CrF3 in Cmcm was studied in r²SCAN+U, where its crystal density equals 3.28 g cm⁻³ and its energy relative to competing phases equals 11 meV per atom. When CrF3 (rhombohedral, R-3c) is measured, the density is 3.8 g/cm³.

ZnCoSe₂ in P4̄m2 was studied in DFT-r2SCAN, where its formation enthalpy equals -0.6 eV atom⁻¹.

Within DFT-r2SCAN, Y₂Os₃Cu in R3̄m is found to have a crystal density of 12.85 g cm⁻³, an energy relative to competing phases of 21 meV per atom, an E_coh of 6.33 eV atom⁻¹ and an electronic density of states at the Fermi level N(EF) of 0.55 per eV per atom.

Within DFT-r2SCAN, Sc3IrSe3 in Pm-3m is found to have a compression modulus of 88 GPa.

Na₃Co₃Ge₄O₁₄ in Cm was studied in DFT-r2SCAN, where its crystal density equals 4.63 g cm⁻³, its energy relative to competing phases equals 4 meV per atom and its E_coh equals 4.75 eV atom⁻¹.

Within r²SCAN+U, V2Si2O7 in P-1 is found to have a compression modulus of 175 GPa.

Within r²SCAN+rVV10, scandium monotelluride (ScTe) in R3̄m is found to have a magnetic moment of 0.0 μB per atom.

Within DFT-r2SCAN, Mg₈CuAg₂In₃ in P4/mmm (spin-orbit: if heavy) is found to have a r2SCAN square-wire resistivity ρ (w = 8 nm, T = 300 K, any SOC correction included) of 12.6 μΩ·cm.

The (011) face of BaWON₂ in Pna2₁ was studied in DFT-r2SCAN (remark: may be polar), where its surface energy equals 1.7 J/m^2.

Within r²SCAN+rVV10, YCuSi₂ in Cmcm is found to have a majority-minus-minority spin polarisation of the current of 0.00 %, a vF (rms) of 6.58 10⁵ m/s, a lowest plasma frequency ωp along any direction of 3.46 eV, a ρ0λ of 24.7 10⁻¹⁶ Ω m², a resistivity times electron mean free path along the axis where the product is smallest of 22.6 10⁻¹⁶ Ω m² and a ρλ figure of merit along the least favorable axis of 27.1 10⁻¹⁶ Ω m².

YAgS₂ in P3m1 (carriers: holes) was studied in full matrix elements in PBEsol, on HSE06's bands, where its μp (full-matrix-element calculation) equals 13 cm2/V·s.

The (310) face of HfTi₂Mo in F4̄3m was studied in DFT-PBEsol, where its surface energy equals 2.0 J/m^2.